Calculated properties

* monoclinic SrPd7Bi2P2 (#12): r2SCAN meta-GGA interband ε2 (0.5 eV) 52, interband ε2 (0.75 eV) 38, interband ε2 (1 eV) 30, interband ε2 (1.25 eV) 26, interband ε2 (1.5 eV) 18, interband ε2 (2 eV) 16
* HfMoGa2 (Pnma): r2SCAN meta-GGA interband ε2 (0.5 eV) 57, interband ε2 (0.75 eV) 46, interband ε2 (1 eV) 36, interband ε2 (1.25 eV) 29, interband ε2 (1.5 eV) 24, interband ε2 (2 eV) 20
* hexagonal HfSnAs2 (#187): r2SCAN meta-GGA interband ε2 (3 eV) 24, interband ε2 (5 eV) 7.5
* U6Ni (I4/mcm): r2SCAN meta-GGA interband ε2 (3 eV) 25, interband ε2 (5 eV) 14
* orthorhombic Sc4BiP2 (#63): r2SCAN meta-GGA interband ε2 (0.5 eV) 32, interband ε2 (0.75 eV) 19, interband ε2 (1 eV) 11, interband ε2 (1.25 eV) 7.9, interband ε2 (1.5 eV) 7.5, interband ε2 (2 eV) 12
* tetragonal ordered Hf0.5Ti1.5Sb (#107): r2SCAN meta-GGA interband ε2 (3 eV) 12, interband ε2 (5 eV) 10
* tetragonal LaPtGeSi2 (#107): r2SCAN meta-GGA interband ε2 (3 eV) 20, interband ε2 (5 eV) 8.2
* SrIrPtAl2 (P4/nmm): r2SCAN meta-GGA interband ε2 (0.5 eV) 43, interband ε2 (0.75 eV) 39, interband ε2 (1 eV) 22, interband ε2 (1.25 eV) 21, interband ε2 (1.5 eV) 24, interband ε2 (2 eV) 21